DFT results

Q: What does hybrid DFT (HSE06) give for a Cr dopant on a Nb site in ferroelectric NbLiO3 (R3c, no. 161) (using elemental reference phases for the atomic chemical potentials) (remark: a hybrid suits this metal reservoir poorly; not checked against measurements)?
A: The midgap formation energy is 4.41 eV, the favored charge state for the Fermi level at the gap center is -2 e, the formation energy (charge +1, Fermi level at VBM) is 3.43 eV, the formation energy (charge 0, Fermi level at VBM) is 5.30 eV, the formation energy (charge -1, Fermi level at VBM) is 7.37 eV and the formation energy (charge -2, Fermi level at VBM) is 9.64 eV.

Task: estimate the hybrid DFT (HSE06) result for a Sb dopant on a Si site in GeSi3 (P-4m2, no. 115) (at the 2g position of the ordered alloy, a site surrounded by 2 Si and 2 Ge atoms at 2.38 Å on average, with chemical potentials set to their elemental values) (remark: not checked against measurements).
Answer: midgap formation energy 0.57 eV, favored charge state for the Fermi level at the gap center 1 e and formation energy (charge +1, Fermi level at VBM) 0.11 eV

Q: What does r2SCAN with HSE06 band edges give for a S dopant on an O site in corundum-type Ga2O3 (using elemental reference phases for the atomic chemical potentials) (remark: not checked against measurements)?
A: The midgap formation energy is 4.69 eV and the favored charge state for the Fermi level at the gap center is 0.00 e.

Task: estimate the rev-vdW-DF2 with HSE06 band edges result for In on As's site in As2Se3 (C2/m) (on the 4i site with 6 Se neighbours at a mean 2.68 Å, with the pure elements as reservoirs) (remark: not checked against measurements).
Answer: midgap formation energy -0.79 eV and favored charge state for the Fermi level at the gap center 0.00 e

Q: What does r2SCAN with HSE06 band edges give for a Be dopant on an Al site in Al7ScN8 (Cm, no. 8) (chemically ordered alloy, 2a site, 4 N neighbors, mean bond length 1.91 Å, elemental reservoirs) (remark: not checked against measurements)?
A: The midgap formation energy is 2.04 eV and the favored charge state for the Fermi level at the gap center is -1 e.

Q: What does rev-vdW-DF2 with HSE06 band edges give for a C dopant on an O site in zeta-Nb2O5 (8f position, 2-fold Nb coordination at mean distance 1.94 Å, μi set to the elemental phases) (remark: a lower state may be missing; an unsure finite-size correction; not checked against measurements)?
A: The midgap formation energy is 1.30 eV and the favored charge state for the Fermi level at the gap center is 6 e.

Task: estimate the rev-vdW-DF2 with HSE06 band edges result for B on Si's site in β-Si3N4 (P63/m) (with the pure elements as reservoirs) (remark: not checked against measurements).
Answer: midgap formation energy 0.67 eV and favored charge state for the Fermi level at the gap center -1 e

Task: estimate the hybrid DFT (HSE06) result for Sn on Te's site in α-GeTe (R3m) (with the pure elements as reservoirs) (remark: not checked against measurements).
Answer: midgap formation energy 0.92 eV, favored charge state for the Fermi level at the gap center -2 e, formation energy (charge 0, Fermi level at VBM) 1.61 eV, formation energy (charge -1, Fermi level at VBM) 1.63 eV and formation energy (charge -2, Fermi level at VBM) 1.65 eV